{"compound": "SiO2 (amorphous, 4.1 surface OH per nm²)", "system": "N atom (in a molecule with no bond to the surface; bonded to 2 C and Mo; one of 4 alike) of intact adsorbed Mo(NMe2)4, coverage 0.69 per nm²", "method": "HSE06 ΔSCF on r2SCAN+rVV10 geometries", "remark": "its lab check passed, but had no case like this; one small patch, and a learned potential made the glass; the surface is metastable, as it has a lower form; at best metastable, as a reacted form is lower", "N 1s XPS peak position on a binding-energy scale zeroed at the adsorbate-free surface's vacuum level and calibrated with one measured line [eV]": 403.69}
{"compound": "Cl-terminated Si(100)-(2×1) (one Cl per dimer atom)", "system": "N atom (in N2, which has no bond to the surface; bonded to N; one of 2 alike) of reacted N2O (split into N2 (with no bond to the surface) and O (on Si)), coverage 0.85 per nm²", "method": "HSE06 ΔSCF on r2SCAN+rVV10 geometries", "remark": "other products may be lower; less sure, as electrons probably drifted into a level that the hole pulls down; a charge-transfer final state, so the main line may lie higher", "N 1s XPS peak position on a binding-energy scale zeroed at the adsorbate-free surface's vacuum level and calibrated with one measured line [eV]": 407.16}
{"compound": "β-Si3N4(10-10) (4.5 NH2/nm², 4.5 NH/nm²)", "system": "surface N atom (bonded to H and 2 Si; 2.2 Å below the surface's top heavy atom; one of 6 alike)", "method": "PBEsol ΔSCF on r2SCAN+rVV10 geometries", "remark": "its lab check passed, but had no case like this", "binding energy Eb of the nitrogen 1s level with respect to the vacuum level on a scale anchored to one measured peak [eV]": 401.60, "N 1s CLS relative to the substrate component [eV]": 0.12}
{"compound": "pristine molybdenum (110) substrate", "system": "N atom (in C2H6N; bonded to 2 C, and to 2 Mo of the surface) of the adsorbed product of the step Hf(NMe2)4 → Hf(NMe2)3* + NMe2*, coverage 0.89 per nm²", "method": "r2SCAN ΔSCF on r2SCAN+rVV10 geometries", "remark": "its lab check passed, but had no case like this; the product may have lower forms", "binding energy of the N 1s photoemission line (zero at the Fermi level, calibrated using one measured line) [eV]": 398.47}
{"compound": "(2×2)-O/Ru(0001) (0.25 ML, hcp hollow)", "system": "N atom (in C6H18N3Sn; bonded to 2 C and Sn; N-C 1.45 Å, N-Sn 2.06 Å) of reacted Sn(NMe2)4 (split into C6H18N3Sn (on Ru) and C2H6N (on Ru)), coverage 0.99 per nm²", "method": "r2SCAN ΔSCF on r2SCAN+rVV10 geometries", "remark": "its lab check passed, but had no case like this; other products may be lower", "binding energy of the N 1s photoemission line (zero at the Fermi level, calibrated using one measured line) [eV]": 397.59}
{"compound": "bare TiN (100) substrate", "system": "N atom (bonded to 2 C and Hf, and to Ti of the surface; N-C 1.46 to 1.47 Å, N-Hf 2.20 Å, N-surface Ti 2.29 Å; one of 2 alike) of intact adsorbed Hf(NMe2)4, coverage 0.86 per nm²", "method": "PBEsol ΔSCF on r2SCAN+rVV10 geometries", "remark": "its lab check passed, but had no case like this; the hole is probably overscreened in this small cell", "binding energy of the N 1s photoemission line (zero at the Fermi level, calibrated using one measured line) [eV]": 399.22, "N 1s CLS relative to the substrate component [eV]": 1.79}
{"compound": "bare AlN (10-10) substrate", "system": "surface N atom (bonded to 3 Al, and to Si of the adsorbate; 0.1 Å above the adsorbate-free surface's top heavy atom) beside reacted SiH2Cl2 (split into ClH2Si (on Al and N) and Cl (on Al)), coverage 1.08 per nm²", "method": "r2SCAN ΔSCF on r2SCAN+rVV10 geometries", "remark": "its lab check passed, but had no case like this; other products may be lower", "N 1s XPS peak position on a binding-energy scale zeroed at the adsorbate-free surface's vacuum level and calibrated with one measured line [eV]": 402.37, "N 1s CLS relative to the substrate component [eV]": 1.26, "initial-state component of the N 1s binding energy shift with respect to the substrate line [eV]": 0.99, "final-state (screening) contribution to the N 1s binding energy shift from the substrate line [eV]": 0.27}
{"compound": "fluorinated (-111) surface of monoclinic HfO2 with 18.3 F atoms per nm²", "system": "N atom (bonded to 2 C and Hf, and to Hf of the surface; N-C 1.48 to 1.49 Å, N-Hf 2.35 Å, N-surface Hf 2.16 Å) of intact adsorbed Hf(NMe2)4, coverage 0.76 per nm²", "method": "r2SCAN ΔSCF on r2SCAN+rVV10 geometries", "remark": "its lab check passed, but had no case like this; the surface is metastable, as it has a lower form; a bond of the surface opens", "N 1s XPS peak position on a binding-energy scale zeroed at the adsorbate-free surface's vacuum level and calibrated with one measured line [eV]": 405.44}
{"compound": "InGaZnO4 (amorphous, 6.9 surface OH per nm²)", "system": "N atom (bonded to 2 C and Hf; one of 2 alike) of intact adsorbed HfCp(NMe2)3, coverage 0.86 per nm²", "method": "PBEsol ΔSCF on r2SCAN+rVV10 geometries", "remark": "its lab check passed, but had no case like this; one small patch, and a learned potential made the glass; the surface is metastable, as it has a lower form", "N 1s XPS peak position on a binding-energy scale zeroed at the adsorbate-free surface's vacuum level and calibrated with one measured line [eV]": 402.73}
{"compound": "amorphous HfO2 and amorphous SiO2 between TiN(001) electrodes with 1.7 more O per nm²", "system": "N atom (bonded to 6 Ti at 2.00 to 2.21 Å; bonded to the added Ti; in the electrode's outer plane against the amorphous HfO2) at Ti on Hf's site (2.1 Å into the amorphous HfO2 from the electrode's outer plane) in a stack", "method": "PBEsol ΔSCF on r2SCAN geometries", "remark": "atoms' shifts narrowly missed their lab check; one small model of the interface; includes a wider rearrangement of the stack", "nitrogen 1s photoelectron binding energy Eb below the Fermi level, calibrated to one experimental reference line [eV]": 397.55, "N 1s XPS peak shift on the binding-energy scale, measured from the mean position inside the defect-free electrode [eV]": 0.15, "initial-state N 1s CLS vs. the mean electrode-interior line without the defect [eV]": 0.10, "final-state shift ΔE_final(N 1s) from the defect-free electrode-interior average [eV]": 0.05}
{"compound": "bare Cu(111)", "system": "N atom (bonded to 2 C, and to Cu of the surface) of intact adsorbed pyridine, coverage 1.14 per nm²", "method": "r2SCAN ΔSCF on r2SCAN+rVV10 geometries", "remark": "its lab check passed, but had no case like this", "binding energy of the N 1s photoemission line (zero at the Fermi level, calibrated using one measured line) [eV]": 399.21}
{"compound": "Al2O3 (amorphous, 7.2 surface OH per nm²)", "system": "N atom (bonded to 2 H and C, and to Al of the surface) of intact adsorbed MeNH2, coverage 0.90 per nm²", "method": "PBEsol ΔSCF on r2SCAN+rVV10 geometries", "remark": "one small patch, and a learned potential made the glass; the surface is metastable, as it has a lower form", "N 1s XPS peak position on a binding-energy scale zeroed at the adsorbate-free surface's vacuum level and calibrated with one measured line [eV]": 406.16}
{"compound": "m-HfO2(010) with TiN(001) top and bottom electrodes and 3.7 additional O atoms per nm²", "system": "N atom (bonded to 5 Ti at 2.08 to 2.17 Å and 1 Al at 2.28 Å; bonded to the added Al; 2.1 Å into the electrode from the electrode's outer plane) at Al on Ti's site (in the electrode's outer plane) in a stack", "method": "PBEsol ΔSCF on r2SCAN geometries", "remark": "atoms' shifts narrowly missed their lab check; one small model of the interface", "nitrogen 1s photoelectron binding energy Eb below the Fermi level, calibrated to one experimental reference line [eV]": 397.08, "N 1s XPS peak shift on the binding-energy scale, measured from the mean position inside the defect-free electrode [eV]": -0.29, "initial-state N 1s CLS vs. the mean electrode-interior line without the defect [eV]": -0.32, "final-state shift ΔE_final(N 1s) from the defect-free electrode-interior average [eV]": 0.03}
{"compound": "gaseous tetrakis(dimethylamido)tin (Sn(NMe2)4)", "system": "N atom (bonded to 2 C and Sn; one of 4 alike), isolated molecule", "method": "PBEsol ΔSCF on r2SCAN+rVV10 geometries", "binding energy Eb of the nitrogen 1s level with respect to the vacuum level on a scale anchored to one measured peak [eV]": 403.55, "nitrogen 1s core-electron binding energy shift (ΔCEBE) from N bonded to 3 H in gaseous NH3 [eV]": -1.97}
{"compound": "bare w-ZnO(10-10)", "system": "N atom (in C6H18HfN3; bonded to 2 C and Hf) of the adsorbed product of the step Hf(NMe2)4 → Hf(NMe2)3* + NMe2*, coverage 0.75 per nm²", "method": "HSE06 ΔSCF on r2SCAN+rVV10 geometries", "remark": "its lab check passed, but had no case like this; the product may have lower forms", "N 1s XPS peak position on a binding-energy scale zeroed at the adsorbate-free surface's vacuum level and calibrated with one measured line [eV]": 402.90}
{"compound": "bare cubic TaN(100), distorted", "system": "surface N atom (bonded to 4 Ta, and to B of the adsorbate; 0.2 Å above the adsorbate-free surface's top heavy atom) beside reacted B2H6 (rearranged), coverage 0.65 per nm²", "method": "r2SCAN ΔSCF on r2SCAN+rVV10 geometries", "remark": "its lab check passed, but had no case like this; the thin slab distorts; the surface is metastable, as it has a lower form; the slab is probably too thin, so it may be 0.4 eV off; other products may be lower", "binding energy of the N 1s photoemission line (zero at the Fermi level, calibrated using one measured line) [eV]": 398.24, "N 1s CLS relative to the substrate component [eV]": -0.18, "initial-state component of the N 1s binding energy shift with respect to the substrate line [eV]": -0.53, "final-state (screening) contribution to the N 1s binding energy shift from the substrate line [eV]": 0.35}